Relaxed structures from a DFT study of Hf on In's site in InAl3As4 (P-43m)

They can include metastable forms and reference structures, such as a clean host or a free molecule. Learned potentials proposed many of the starting structures, and made any amorphous part.

A periodic cell (Al18As24HfIn5, charge +1), relaxed in r2SCAN with forces of up to 0.13 eV/Å left:
48
Lattice="-5.7807 -5.7807 5.7807 -5.7807 5.7807 5.7807 -5.7807 0 -11.5614" pbc="T T T"
As -7.286 1.51 -7.28
Hf -11.564 -5.756 -5.775
Al -8.649 -2.876 -5.807
In -5.78 0.002 -5.77
Al -8.664 2.889 -5.761
As -10.072 -4.287 -4.295
As -7.283 -1.514 -4.275
As -10.049 1.499 -4.275
Al -11.58 -2.874 -2.879
Al -8.665 -0.009 -2.892
Al -2.901 -0.018 -2.903
Al -11.527 2.89 -2.886
Al -5.785 2.883 -2.888
As -7.286 -4.274 -1.518
As -10.045 -1.516 -1.512
As -4.286 -1.501 -1.507
As -13.057 1.512 -1.52
As -7.289 1.5 -1.509
As -10.051 4.285 -1.499
Al -8.669 -2.905 -0.003
In -11.546 0.002 -0.014
In -5.791 0 0.004
Al -8.669 2.884 -0.003
As -10.052 -4.272 1.511
As -13.052 -1.501 1.497
As -7.292 -1.515 1.504
As -10.049 1.5 1.502
As -4.284 1.512 1.512
As -7.289 4.283 1.492
Al -5.758 -2.873 2.872
Al -14.435 -0.02 2.895
Al -8.674 -0.01 2.885
Al -2.899 0.021 2.9
Al -11.555 2.882 2.881
Al -5.809 2.893 2.88
As -7.263 -4.289 4.289
As -10.055 -1.516 4.269
As -4.272 -1.496 4.272
As -7.289 1.5 4.265
Al -8.688 -2.878 5.799
In -11.558 -0.001 5.766
In -5.782 0.014 5.779
Al -8.677 2.886 5.752
As -7.289 -1.497 7.284
As -10.053 1.509 7.276
As -7.258 4.3 7.256
Al -8.661 0.022 8.655
As -10.091 -1.47 10.086

A periodic cell (Al18As24HfIn5, charge -1), relaxed in r2SCAN with forces of up to 0.17 eV/Å left:
48
Lattice="-5.7807 -5.7807 5.7807 -5.7807 5.7807 5.7807 -5.7807 0 -11.5614" pbc="T T T"
As -7.245 1.461 -7.29
As -10.085 4.065 -7.245
Al -8.853 -3.151 -6.004
In -5.811 -0.091 -5.766
Al -8.618 2.796 -5.769
In -11.605 -0.073 -5.715
As -7.39 -1.613 -4.357
As -10.022 1.462 -4.289
As -10.082 -4.274 -4.108
As -13.216 -1.38 -4.123
Al -11.463 2.998 -3.018
Al -5.807 -2.863 -2.94
Al -11.652 -2.805 -2.867
Al -8.644 -0.046 -2.915
Al -2.904 -0.001 -2.915
Al -14.848 0.441 -2.389
As -12.876 1.617 -1.573
As -7.231 -4.263 -1.483
As -10.048 -1.505 -1.5
As -4.273 -1.512 -1.549
As -7.269 1.484 -1.53
As -9.994 4.285 -1.504
Hf -16.973 0.28 -0.286
Al -8.677 -2.9 -0.008
In -11.522 0.038 -0.028
In -5.775 -0.032 -0.024
Al -8.637 2.878 -0.013
As -10.075 -4.3 1.474
As -13.046 -1.483 1.472
As -7.314 -1.495 1.493
As -10.04 1.522 1.506
As -4.266 1.475 1.462
As -7.252 4.275 1.505
Al -2.831 -0.007 2.828
Al -11.551 -2.891 2.875
Al -5.755 -2.878 2.883
Al -14.384 0.004 2.941
Al -8.685 -0.001 2.891
Al -5.799 2.788 2.864
As -4.279 -1.458 4.233
As -7.327 -4.239 4.264
As -10.054 -1.514 4.277
As -7.284 1.456 4.285
Al -8.587 2.958 5.746
In -11.502 0.018 5.804
Al -8.65 -2.824 5.851
As -7.114 4.45 7.095
As -10.031 1.61 7.236

A periodic cell (Al18As24HfIn5, charge -1, atomic moments summing to 1 μB), relaxed in r2SCAN with forces of up to 0.13 eV/Å left:
48
Lattice="-5.7807 -5.7807 5.7807 -5.7807 5.7807 5.7807 -5.7807 0 -11.5614" pbc="T T T"
As -7.282 1.517 -7.303
Al -8.662 -2.898 -5.791
In -5.772 0.008 -5.812
Al -8.675 2.904 -5.809
As -10.054 -4.282 -4.293
As -7.272 -1.492 -4.295
As -10.049 1.508 -4.286
Al -11.538 -2.886 -2.906
Al -5.785 -2.883 -2.895
Al -8.663 0.003 -2.902
Al -2.886 0.005 -2.911
Al -11.554 2.872 -2.886
As -7.286 -4.268 -1.501
As -10.049 -1.485 -1.498
As -4.271 -1.505 -1.521
As -15.851 -1.448 -1.482
As -13.057 1.489 -1.502
As -7.283 1.502 -1.502
As -10.037 4.278 -1.521
Al -8.672 -2.88 -0.002
In -11.556 -0.003 0.013
In -5.764 0.002 -0.001
Hf -0.046 -0.008 0.04
Al -8.67 2.893 -0.001
As -10.064 -4.274 1.493
As -13.064 -1.515 1.51
As -7.28 -1.5 1.5
As -10.053 1.512 1.512
As -4.272 1.519 1.506
As -7.292 4.269 1.502
Al -11.561 -2.887 2.89
Al -5.78 -2.907 2.894
Al -14.434 0.01 2.875
Al -8.664 0.004 2.89
Al -2.899 0.017 2.895
Al -5.759 2.911 2.903
As -7.295 -4.285 4.281
As -10.067 -1.489 4.269
As -4.278 -1.509 4.275
As -7.281 1.51 4.272
Al -8.668 -2.881 5.766
In -11.571 -0.001 5.779
In -5.778 -0.003 5.777
Al -8.685 2.869 5.776
As -7.274 -1.511 7.276
As -10.065 1.491 7.287
As -7.314 4.244 7.306
Al -8.664 -0.009 8.664

A periodic cell (Al18As24HfIn5, charge -3), relaxed in r2SCAN with forces of up to 0.19 eV/Å left:
48
Lattice="-5.7807 -5.7807 5.7807 -5.7807 5.7807 5.7807 -5.7807 0 -11.5614" pbc="T T T"
As -7.2 1.441 -7.271
Al -8.738 -2.925 -5.816
In -5.647 0.007 -5.716
Al -8.544 2.791 -5.711
As -10.202 -4.429 -4.46
As -7.291 -1.554 -4.354
As -13.041 -1.432 -4.263
As -10.06 1.462 -4.286
Al -11.555 -2.945 -2.964
Al -11.609 2.911 -2.96
Al -8.657 -0.065 -2.936
Al -2.252 -0.406 -2.438
As -7.357 -4.277 -1.561
As -10.051 -1.569 -1.551
As -7.272 1.444 -1.583
As -10.083 4.248 -1.594
As -4.303 -1.533 -1.51
As -13.071 1.525 -1.535
As -15.586 -1.571 -1.429
Al -8.746 2.779 -0.165
In -11.581 -0.042 -0.074
Al -8.714 -2.937 0.034
In -5.686 0.089 0.026
As -7.412 4.164 1.288
As -7.287 -1.451 1.434
As -1.568 -1.491 1.429
As -12.999 -1.539 1.523
As -10.098 1.467 1.452
As -9.881 -4.38 1.652
As -4.412 1.681 1.677
Al -14.496 -0.005 2.793
Al -2.907 0.075 2.832
Al -11.473 -2.94 2.869
Al -5.838 -2.816 2.887
Al -8.681 -0.002 2.885
Al -11.591 2.873 2.869
Al -6.099 3.439 3.215
As -4.256 -1.46 4.213
As -10.093 -1.456 4.292
As -7.369 1.542 4.286
As -7.317 -4.014 4.41
Hf -5.989 5.558 5.358
In -5.809 0.021 5.694
In -11.681 -0.008 5.773
Al -8.785 2.859 5.828
Al -8.781 -2.787 5.913
As -10.178 1.452 7.338
Al -8.678 0.013 8.679

A periodic cell (Al18As24HfIn5, charge -3, atomic moments summing to 1 μB), relaxed in r2SCAN with forces of up to 0.14 eV/Å left:
48
Lattice="-5.7807 -5.7807 5.7807 -5.7807 5.7807 5.7807 -5.7807 0 -11.5614" pbc="T T T"
Hf -6.144 0.345 -11.19
As -7.371 1.604 -7.181
Al -8.664 -2.818 -5.842
In -5.803 0.05 -5.829
Al -8.786 2.993 -5.735
As -9.877 -4.256 -4.288
As -7.259 -1.476 -4.289
As -10.053 1.451 -4.277
As -13.129 -1.362 -4.21
Al -11.876 -3.258 -3.285
Al -2.906 0.02 -2.96
Al -5.775 -2.881 -2.898
Al -8.694 -0.051 -2.858
Al -11.555 2.795 -2.882
Al -14.557 0.037 -2.78
As -10.133 -1.629 -1.633
As -7.242 -4.27 -1.465
As -4.258 -1.487 -1.501
As -7.285 1.518 -1.54
As -10.069 4.288 -1.539
As -13.052 1.483 -1.447
Al -8.684 -2.829 -0.054
In -11.502 -0.092 -0.044
In -5.765 0.055 0.008
Al -8.682 2.885 -0.02
As -10.064 -4.245 1.456
As -13.05 -1.509 1.531
As -7.277 -1.48 1.472
As -10.062 1.493 1.492
As -7.315 4.279 1.475
As -4.397 1.605 1.574
Al -2.501 0.322 2.489
Al -11.504 -2.84 2.915
Al -5.725 -2.821 2.879
Al -8.717 -0.058 2.902
Al -14.383 0.019 2.903
Al -5.834 2.991 2.998
As -7.262 -4.271 4.094
As -4.142 -1.395 4.139
As -9.915 -1.646 4.349
As -7.305 1.456 4.263
As -4.496 4.481 4.491
In -11.485 -0.101 5.714
In -5.744 -0.088 5.727
Al -8.693 2.798 5.768
Al -8.192 -3.344 6.173
As -10.108 1.481 7.278
As -7.287 4.067 7.277

A periodic cell (Al18As24HfIn5, charge -2, atomic moments summing to 0.5 μB), relaxed in r2SCAN with forces of up to 0.13 eV/Å left:
48
Lattice="-5.7807 -5.7807 5.7807 -5.7807 5.7807 5.7807 -5.7807 0 -11.5614" pbc="T T T"
As -7.207 1.449 -7.284
Al -8.722 -2.928 -5.819
In -5.661 0.012 -5.727
Al -8.555 2.816 -5.748
As -10.186 -4.414 -4.456
As -13.038 -1.458 -4.274
As -7.294 -1.536 -4.349
As -10.052 1.484 -4.295
Al -11.546 -2.945 -2.961
Al -11.589 2.92 -2.956
Al -5.808 -2.895 -2.92
Al -8.656 -0.051 -2.929
Al -14.429 0.012 -2.898
Al -2.329 -0.415 -2.448
As -7.349 -4.27 -1.563
As -7.261 1.452 -1.576
As -10.071 4.262 -1.581
As -10.053 -1.555 -1.55
As -4.323 -1.556 -1.475
As -15.616 -1.54 -1.45
As -13.056 1.527 -1.542
In -11.575 -0.039 -0.065
Al -8.719 2.807 -0.142
Al -8.717 -2.935 0.03
In -5.701 0.083 0.036
As -7.377 4.197 1.303
As -7.295 -1.46 1.437
As -1.576 -1.509 1.448
As -13.01 -1.53 1.512
As -10.085 1.479 1.453
As -9.897 -4.387 1.639
As -4.405 1.66 1.673
Al -14.491 -0.003 2.798
Al -2.909 0.065 2.842
Al -11.48 -2.938 2.852
Al -5.828 -2.815 2.879
Al -8.682 -0.006 2.875
Al -6.119 3.384 3.233
As -4.259 -1.474 4.226
As -10.091 -1.47 4.281
As -7.375 1.513 4.307
As -7.327 -4.024 4.374
Hf -5.998 5.588 5.391
In -11.655 0 5.737
In -5.789 0.016 5.715
Al -8.791 2.827 5.846
Al -8.788 -2.806 5.905
As -10.179 1.434 7.347

A periodic cell (Al18As24HfIn5, charge -2, atomic moments summing to 1.2 μB), relaxed in r2SCAN with forces of up to 0.12 eV/Å left:
48
Lattice="-5.7807 -5.7807 5.7807 -5.7807 5.7807 5.7807 -5.7807 0 -11.5614" pbc="T T T"
Al -8.667 -0.003 -8.664
As -7.283 1.5 -7.29
Al -8.7 -2.916 -5.787
In -5.782 -0.011 -5.795
Al -8.68 2.896 -5.807
As -10.075 -4.344 -4.313
As -7.296 -1.508 -4.294
As -10.057 1.502 -4.285
Al -11.553 -2.926 -2.931
Al -5.795 -2.89 -2.898
Al -8.682 -0.012 -2.902
Al -2.896 -0.008 -2.902
Al -11.569 2.892 -2.902
As -7.299 -4.268 -1.501
As -10.07 -1.516 -1.518
As -4.273 -1.529 -1.52
As -13.072 1.496 -1.516
As -7.295 1.502 -1.513
As -10.053 4.265 -1.515
Al -8.678 -2.877 0.001
In -11.575 -0.02 -0.014
In -5.774 -0.006 -0.022
Hf -0.061 -0.024 -0.027
Al -8.679 2.884 0
As -10.071 -4.273 1.499
As -13.081 -1.513 1.504
As -7.29 -1.492 1.493
As -1.541 -1.516 1.514
As -10.075 1.503 1.496
As -4.28 1.486 1.499
As -7.3 4.258 1.506
Al -11.569 -2.879 2.889
Al -5.794 -2.918 2.878
Al -14.463 0.001 2.881
Al -8.679 0.011 2.882
Al -5.773 2.883 2.894
As -7.313 -4.264 4.255
As -10.071 -1.49 4.275
As -4.293 -1.523 4.26
As -7.292 1.5 4.275
Al -8.685 -2.899 5.771
In -11.59 -0.002 5.776
In -5.779 -0.017 5.773
Al -8.682 2.86 5.795
As -7.286 -1.519 7.273
As -10.074 1.472 7.284
Al -8.67 -0.015 8.671
As -10.065 -1.489 10.044

A periodic cell (Al18As24HfIn5, atomic moments summing to 0.6 μB), relaxed in r2SCAN with forces of up to 0.11 eV/Å left:
48
Lattice="-5.7807 -5.7807 5.7807 -5.7807 5.7807 5.7807 -5.7807 0 -11.5614" pbc="T T T"
As -7.263 1.495 -7.293
As -10.063 4.26 -7.264
Al -8.641 -2.858 -5.792
In -5.753 0.003 -5.789
Al -8.655 2.865 -5.784
As -10.05 -4.254 -4.307
As -7.264 -1.483 -4.281
As -10.048 1.492 -4.274
Al -11.56 -2.876 -2.892
Al -5.779 -2.887 -2.899
Al -8.663 -0.001 -2.888
Al -2.885 0.002 -2.882
Al -11.553 2.878 -2.89
Al -5.782 2.892 -2.89
As -7.293 -4.268 -1.517
As -10.051 -1.501 -1.504
As -4.269 -1.514 -1.508
As -13.063 1.505 -1.504
As -7.281 1.507 -1.503
As -10.044 4.273 -1.517
Al -8.669 -2.889 -0.003
In -11.562 -0.004 -0.001
In -5.772 -0.003 -0.009
Al -8.668 2.892 -0.002
As -10.046 -4.269 1.509
As -13.066 -1.511 1.501
As -7.284 -1.498 1.494
As -10.059 1.508 1.498
As -4.276 1.507 1.5
As -7.292 4.277 1.509
Al -5.782 -2.879 2.885
Al -14.452 0.001 2.875
Al -8.675 -0.001 2.88
Al -2.883 0.007 2.883
Al -5.787 2.882 2.885
As -7.289 -4.255 4.302
As -10.074 -1.485 4.269
As -4.268 -1.494 4.264
As -7.291 1.493 4.268
Hf -5.782 -5.777 5.783
Al -8.698 -2.856 5.784
In -11.584 0.003 5.776
In -5.779 0 5.777
Al -8.685 2.861 5.779
As -7.294 -1.49 7.292
As -10.079 1.493 7.287
As -7.282 4.258 7.265
Al -8.68 0.008 8.676

A periodic cell (Al36As48HfIn11, charge +1), relaxed in r2SCAN:
96
Lattice="5.7807 11.5614 5.7807 5.7807 5.7807 -11.5614 -5.7807 11.5614 -5.7807" pbc="T T T"
Hf 0.001 17.336 -17.339
Al 0.027 14.438 -14.431
As 1.504 15.841 -13.05
In 0.001 11.576 -11.558
Al 2.894 14.45 -11.552
Al 2.888 20.228 -11.557
Al 2.879 8.686 -11.531
In -0.003 17.353 -11.548
As 4.279 10.074 -10.06
As -1.504 15.838 -10.056
As 4.278 15.842 -10.058
As 4.279 21.615 -10.06
As 1.508 13.072 -10.05
As 1.51 18.85 -10.048
As 7.292 18.853 -10.048
Al 2.872 5.808 -8.656
Al -0.008 8.683 -8.663
Al 5.755 8.687 -8.658
Al -2.877 11.589 -8.688
Al 2.887 11.563 -8.665
Al 0.008 14.462 -8.672
Al 5.775 14.45 -8.674
Al 2.889 17.337 -8.668
Al 5.779 20.23 -8.667
Al 2.894 23.114 -8.675
As 4.267 7.295 -7.28
As 7.282 10.049 -7.287
As 1.506 10.057 -7.285
As -1.501 13.076 -7.293
As 4.267 13.076 -7.291
As 1.504 15.842 -7.277
As 7.271 15.842 -7.283
As 4.26 18.859 -7.291
As 1.503 21.622 -7.287
As 7.288 21.61 -7.278
As 4.271 24.634 -7.296
Al 2.897 2.902 -5.787
In 0.004 5.793 -5.779
Al -2.871 8.658 -5.753
Al 2.888 8.681 -5.771
In 0.013 11.572 -5.783
In 5.777 11.572 -5.787
Al 8.652 14.438 -5.803
Al -2.878 14.468 -5.805
Al 2.889 14.454 -5.777
In -0.007 17.352 -5.784
In 5.763 17.355 -5.783
Al 2.882 20.238 -5.78
As 1.51 7.291 -4.271
As -1.489 10.061 -4.278
As 4.284 10.062 -4.278
As -4.297 13.046 -4.297
As 1.513 13.069 -4.27
As 7.293 13.071 -4.272
As -1.507 15.831 -4.278
As 4.273 15.842 -4.278
As 10.077 15.858 -4.293
As 1.507 18.851 -4.267
As 7.272 18.856 -4.27
As 4.268 21.627 -4.277
Al 0.03 2.906 -2.901
Al -2.884 5.768 -2.883
Al 2.895 5.782 -2.893
Al 0.008 8.67 -2.885
Al 5.782 8.673 -2.891
Al -2.873 11.535 -2.872
Al 2.892 11.555 -2.891
Al 0.003 14.448 -2.892
Al 5.779 14.457 -2.897
Al 2.886 17.334 -2.885
Al -0.025 20.219 -2.908
As 1.502 4.293 -1.501
As -1.516 7.298 -1.515
As 4.269 7.295 -1.513
As 1.504 10.061 -1.503
As -1.514 13.075 -1.513
As 4.268 13.078 -1.519
As 1.502 15.834 -1.501
As 7.284 15.845 -1.513
As -1.516 18.843 -1.514
As 4.265 18.853 -1.508
As 1.486 21.639 -1.483
In -0.002 5.809 -0.002
Al 2.886 8.669 -0.004
In -0.001 11.565 0
In 5.778 11.573 -0.018
Al 2.893 14.449 0
In -0.002 17.341 -0.002
As 1.512 7.293 1.512
As 4.278 10.062 1.49
As 7.29 13.075 1.493
As 4.282 15.83 1.507
As 1.512 18.84 1.512
Al 2.882 5.768 2.884
Al 2.875 11.536 2.876
As 4.3 13.045 4.3

A periodic cell (Al36As48HfIn11, atomic moments summing to 0.5 μB), relaxed in r2SCAN:
96
Lattice="5.7807 11.5614 5.7807 5.7807 5.7807 -11.5614 -5.7807 11.5614 -5.7807" pbc="T T T"
As 1.5 15.835 -13.059
As 4.268 24.629 -13.072
Hf 5.781 5.836 -11.558
In 0.002 11.576 -11.567
Al 2.889 14.449 -11.558
In -0.005 17.352 -11.564
Al 2.89 20.23 -11.557
In 5.779 23.128 -11.561
Al 2.872 8.672 -11.546
As 4.28 10.057 -10.063
As 1.509 13.071 -10.051
As -1.502 15.84 -10.059
As 4.279 15.836 -10.061
As 1.508 18.847 -10.052
As 7.28 18.848 -10.054
As 4.275 21.62 -10.056
As 7.29 13.068 -10.049
As 7.287 24.627 -10.05
Al 0.005 8.671 -8.67
Al 5.767 8.667 -8.663
Al 2.889 11.553 -8.674
Al 5.778 14.448 -8.669
Al 0.003 14.456 -8.672
Al 2.891 17.334 -8.672
Al 8.652 17.326 -8.684
Al 0.002 20.233 -8.671
Al 5.778 20.231 -8.669
Al 2.889 23.119 -8.667
Al 8.668 23.112 -8.668
Al 5.779 26.016 -8.679
As 4.255 7.287 -7.291
As 1.504 10.059 -7.283
As 7.28 10.05 -7.285
As -1.508 13.07 -7.305
As 4.263 13.07 -7.294
As 1.503 15.842 -7.278
As 7.276 15.833 -7.281
As 4.266 18.85 -7.293
As 10.039 18.84 -7.291
As 1.502 21.618 -7.281
As 7.283 21.616 -7.284
As 4.267 24.641 -7.294
Al 2.889 2.89 -5.775
In -0.005 5.785 -5.773
Al 2.886 8.671 -5.777
In -0.001 11.571 -5.785
In 5.777 11.57 -5.784
Al 8.671 14.444 -5.776
Al -2.873 14.454 -5.79
Al 2.89 14.452 -5.777
In 0.002 17.36 -5.778
In 5.777 17.351 -5.779
Al 2.892 20.232 -5.779
As 1.511 7.284 -4.269
As -1.495 10.054 -4.28
As 4.279 10.056 -4.281
As -4.259 13.06 -4.265
As 1.51 13.066 -4.271
As 7.284 13.069 -4.267
As -1.496 15.838 -4.278
As 4.276 15.839 -4.276
As 10.075 15.865 -4.306
As 7.285 18.844 -4.26
As 1.512 18.86 -4.261
As 4.29 21.617 -4.29
Al 0.012 2.885 -2.895
Al 2.89 5.771 -2.888
Al 0.005 8.668 -2.891
Al -2.871 11.543 -2.871
Al 2.889 11.551 -2.89
Al 5.772 14.448 -2.885
Al 0.007 14.45 -2.888
Al -2.89 17.331 -2.891
Al 2.894 17.34 -2.884
Al 8.657 17.317 -2.879
Al -0.001 20.238 -2.876
Al 2.898 23.101 -2.9
As 1.5 4.275 -1.498
As -1.514 7.293 -1.515
As 4.269 7.291 -1.514
As 1.503 10.054 -1.5
As -1.505 13.074 -1.507
As 4.263 13.066 -1.509
As 1.507 15.839 -1.5
As 7.267 15.83 -1.49
As 4.276 18.855 -1.509
As 1.487 21.646 -1.469
In -0.002 5.795 -0.002
Al 2.892 8.667 0.002
In -0.001 11.565 -0.001
In 5.779 11.57 0.001
Al 2.888 14.447 0.006
Al 2.889 20.224 0.003
As 4.278 10.055 1.5
As 7.297 13.063 1.509
As 4.275 15.83 1.513

A periodic cell (Al18As24HfIn5, charge +1), relaxed in HSE06:
48
Lattice="-5.7807 -5.7807 5.7807 -5.7807 5.7807 5.7807 -5.7807 0 -11.5614" pbc="T T T"
As -7.284 1.508 -7.276
Al -8.648 -2.871 -5.806
In -5.776 -0.002 -5.777
Al -8.659 2.885 -5.755
As -10.063 -4.279 -4.287
As -7.282 -1.507 -4.279
As -10.053 1.497 -4.278
Al -11.582 -2.871 -2.875
Al -8.665 -0.005 -2.891
Al -2.907 -0.018 -2.908
Al -11.529 2.885 -2.883
Al -5.782 2.883 -2.888
As -7.283 -4.275 -1.51
As -10.048 -1.511 -1.509
As -4.285 -1.503 -1.509
As -13.052 1.509 -1.51
As -7.286 1.501 -1.506
As -10.051 4.282 -1.5
Al -8.669 -2.9 -0.002
In -11.546 -0.002 -0.008
In -5.789 -0.002 -0.003
Al -8.669 2.884 -0.002
As -10.056 -4.274 1.503
As -13.052 -1.5 1.501
As -7.288 -1.508 1.501
As -1.493 -1.491 1.489
As -10.053 1.5 1.5
As -4.288 1.51 1.505
As -7.287 4.285 1.492
Al -5.76 -2.872 2.868
Al -14.431 -0.018 2.901
Al -8.674 -0.006 2.884
Al -2.904 0.029 2.903
Al -11.56 2.882 2.88
Al -5.812 2.887 2.876
As -7.276 -4.281 4.282
As -10.055 -1.51 4.271
As -4.272 -1.496 4.271
As -7.287 1.497 4.271
Hf -5.783 -5.767 5.783
Al -8.69 -2.871 5.801
In -11.559 -0.004 5.766
In -5.778 0.008 5.776
Al -8.681 2.883 5.751
As -7.286 -1.492 7.284
As -10.058 1.506 7.272
Al -8.657 0.03 8.654
As -10.072 -1.487 10.071

A periodic cell (Al18As24HfIn5, charge -1, net moment 2 μB), relaxed in HSE06:
48
Lattice="-5.7807 -5.7807 5.7807 -5.7807 5.7807 5.7807 -5.7807 0 -11.5614" pbc="T T T"
As -7.273 1.5 -7.297
Al -8.671 -2.898 -5.791
In -5.766 0.008 -5.79
Al -8.668 2.884 -5.803
As -10.04 -4.274 -4.282
As -7.279 -1.487 -4.293
As -10.046 1.501 -4.282
Al -11.555 -2.903 -2.916
Al -5.785 -2.87 -2.898
Al -8.662 0.004 -2.892
Al -2.896 0.004 -2.9
Al -11.559 2.862 -2.887
As -7.29 -4.258 -1.507
As -15.854 -1.483 -1.483
As -10.062 -1.491 -1.509
As -4.275 -1.508 -1.505
As -13.066 1.489 -1.499
As -7.278 1.516 -1.51
As -10.051 4.276 -1.516
Al -8.669 -2.86 -0.004
In -11.553 0.002 0.007
In -5.778 0.006 -0.008
Hf -0.04 0.007 0.041
Al -8.669 2.9 -0.003
As -10.052 -4.26 1.496
As -13.063 -1.507 1.5
As -7.27 -1.495 1.501
As -10.056 1.517 1.505
As -4.276 1.508 1.499
As -7.29 4.28 1.505
Al -11.554 -2.871 2.89
Al -5.773 -2.907 2.902
Al -14.439 0.003 2.885
Al -8.67 0.004 2.881
Al -2.869 0.022 2.864
Al -5.77 2.893 2.895
As -7.293 -4.278 4.269
As -10.055 -1.488 4.28
As -4.261 -1.495 4.262
As -7.286 1.502 4.27
Al -8.66 -2.899 5.774
In -11.576 0.002 5.77
In -5.774 -0.003 5.773
Al -8.685 2.856 5.784
As -7.285 -1.499 7.281
As -10.072 1.481 7.292
As -7.301 4.234 7.292
Al -8.684 -0.001 8.685

A periodic cell (Al18As24HfIn5, net moment 1 μB), relaxed in HSE06 with forces of up to 0.17 eV/Å left:
48
Lattice="-5.7807 -5.7807 5.7807 -5.7807 5.7807 5.7807 -5.7807 0 -11.5614" pbc="T T T"
As -7.262 1.495 -7.295
As -10.055 4.247 -7.278
Al -8.643 -2.86 -5.791
In -5.754 0.001 -5.79
Al -8.651 2.866 -5.785
As -10.044 -4.246 -4.292
As -7.265 -1.486 -4.281
As -10.048 1.495 -4.276
Al -11.558 -2.872 -2.888
Al -8.663 0.001 -2.892
Al -2.889 0 -2.883
Al -11.553 2.876 -2.888
Al -5.78 2.89 -2.891
As -7.294 -4.27 -1.516
As -10.049 -1.497 -1.502
As -4.274 -1.515 -1.509
As -13.063 1.502 -1.503
As -7.282 1.506 -1.505
As -10.043 4.272 -1.517
Al -8.67 -2.89 -0.002
In -11.56 -0.003 -0.001
In -5.775 -0.003 -0.01
Al -8.669 2.889 -0.002
As -10.047 -4.272 1.508
As -13.063 -1.512 1.502
As -7.288 -1.495 1.493
As -10.057 1.507 1.499
As -4.278 1.502 1.498
As -7.295 4.275 1.508
Al -5.783 -2.873 2.881
Al -14.45 0 2.876
Al -8.677 0 2.883
Al -2.882 0.006 2.881
Al -11.561 2.891 2.882
Al -5.789 2.877 2.881
As -7.297 -4.246 4.287
As -10.073 -1.488 4.272
As -4.266 -1.494 4.263
As -7.293 1.495 4.27
Hf -5.78 -5.775 5.779
Al -8.697 -2.861 5.785
In -11.582 0.001 5.778
In -5.779 0 5.776
Al -8.688 2.865 5.782
As -7.293 -1.491 7.29
As -10.078 1.493 7.291
As -7.285 4.249 7.274
Al -8.678 0.006 8.675

A periodic cell (Al18As24HfIn5, charge -3, net moment 2 μB), relaxed in HSE06 with forces of up to 0.10 eV/Å left:
48
Lattice="-5.7807 -5.7807 5.7807 -5.7807 5.7807 5.7807 -5.7807 0 -11.5614" pbc="T T T"
Hf -6.129 0.327 -11.199
As -7.372 1.604 -7.183
Al -8.666 -2.808 -5.841
In -5.803 0.049 -5.826
Al -8.787 2.996 -5.73
As -9.868 -4.249 -4.28
As -7.257 -1.472 -4.287
As -10.057 1.446 -4.278
Al -11.883 -3.266 -3.294
Al -2.912 0.019 -2.965
Al -5.775 -2.881 -2.899
Al -8.694 -0.05 -2.852
Al -11.552 2.79 -2.874
Al -14.561 0.038 -2.776
As -10.136 -1.632 -1.64
As -7.239 -4.268 -1.462
As -4.26 -1.487 -1.502
As -7.282 1.52 -1.539
As -10.069 4.289 -1.534
As -13.054 1.481 -1.441
Al -8.687 -2.824 -0.057
In -11.495 -0.088 -0.045
In -5.766 0.056 0.005
Al -8.682 2.883 -0.02
As -10.067 -4.242 1.453
As -13.044 -1.504 1.529
As -7.28 -1.475 1.468
As -10.062 1.494 1.493
As -7.312 4.282 1.47
As -4.395 1.607 1.573
Al -2.495 0.326 2.481
Al -11.502 -2.835 2.918
Al -5.726 -2.81 2.881
Al -8.723 -0.058 2.903
Al -14.38 0.017 2.91
Al -5.837 2.994 2.999
As -7.269 -4.266 4.086
As -4.136 -1.393 4.133
As -7.303 1.453 4.265
As -9.909 -1.649 4.353
As -4.495 4.476 4.49
In -11.485 -0.098 5.709
In -5.744 -0.095 5.725
Al -8.702 2.794 5.766
Al -8.182 -3.353 6.178
As -10.115 1.48 7.281
As -7.298 4.056 7.288
As -7.351 -1.362 7.353

A periodic cell (Al18As24HfIn5, charge -2, net moment 1 μB), relaxed in HSE06:
48
Lattice="-5.7807 -5.7807 5.7807 -5.7807 5.7807 5.7807 -5.7807 0 -11.5614" pbc="T T T"
As -7.209 1.445 -7.295
Al -8.727 -2.929 -5.81
Al -8.554 2.814 -5.75
In -5.661 0.032 -5.724
As -10.196 -4.416 -4.459
As -7.287 -1.53 -4.354
As -13.042 -1.462 -4.283
As -10.054 1.485 -4.295
Al -11.545 -2.945 -2.966
Al -11.589 2.919 -2.951
Al -5.81 -2.897 -2.919
Al -14.431 0.011 -2.899
Al -8.656 -0.046 -2.932
Al -2.316 -0.431 -2.421
As -7.356 -4.265 -1.555
As -10.055 -1.55 -1.551
As -7.253 1.456 -1.582
As -10.076 4.274 -1.575
As -4.325 -1.555 -1.479
As -15.617 -1.549 -1.457
As -13.057 1.524 -1.533
In -11.571 -0.037 -0.057
Al -8.719 2.806 -0.143
Al -8.736 -2.937 0.038
In -5.697 0.086 0.03
As -7.381 4.199 1.312
As -7.291 -1.46 1.425
As -13.019 -1.522 1.515
As -1.568 -1.51 1.454
As -10.08 1.482 1.459
As -9.89 -4.395 1.65
As -4.42 1.656 1.675
Al -11.477 -2.94 2.833
Al -14.499 0.009 2.796
Al -2.913 0.068 2.823
Al -5.826 -2.817 2.874
Al -8.682 -0.014 2.873
Al -6.124 3.384 3.246
As -4.254 -1.475 4.221
As -10.096 -1.478 4.283
As -7.37 1.506 4.303
As -7.33 -4.026 4.363
Hf -5.991 5.593 5.406
In -11.652 0.003 5.74
In -5.783 0.011 5.716
Al -8.777 2.835 5.84
Al -8.794 -2.825 5.906
As -10.171 1.439 7.34
